Computed values

According to PBEsol ΔSCF on r2SCAN+rVV10 geometries, a C atom (in a molecule with no bond to the surface; bonded to H and 2 C; one of 3 alike) of intact adsorbed pyridine on α-cristobalite SiO2(101) with 2.4 OSiMe3 and 2.4 OH per nm² (coverage 0.61 per nm²) (remark: not checked against measurements; one of several forms of this termination) has a core-level C 1s binding-energy shift (relative to C bonded to H and 2 C in gaseous pyridine, 1.39 and 1.39 Å from its heavy neighbours) of -0.28 eV.